Calculated properties

Calculations on interstitial O diffusion in titanium silicon carbide in P6_3/mmc (resting configuration: O substituting for C, displaced C atom pushed off its site, maximum-diffusivity direction within the (001) plane, P_H2O = P_H2 = 1 bar, dilute solution assumed, no compound formed) with r2SCAN + harmonic transition-state theory (remark: not checked against measurements; the lowest interstitial has a host atom off its site, which may take a high barrier to reach; reaching this path from the most stable site may cost more; beyond the dilute limit, so only a formal value) yield a log10 P (permeability in atoms/m/s, T = 100 °C) of 10.1, a log10 P (permeability in atoms/m/s, T = 400 °C) of 14.7 and a log10 P (permeability in atoms/m/s, T = 800 °C) of 17.0. With RPBE + harmonic transition-state theory on rescaled r2SCAN geometries and vibrations, we obtain for interstitial N diffusion in iridium oxide in P4_2/mnm (N_O at rest (O ejected), p(N2) = 1 bar, infinite dilution, compound formation suppressed) (remark: not checked against measurements) a log10 P (permeability in atoms/m/s, T = 100 °C) of -69.4, a log10 P (permeability in atoms/m/s, T = 400 °C) of -30.3 and a log10 P (permeability in atoms/m/s, T = 800 °C) of -12.1.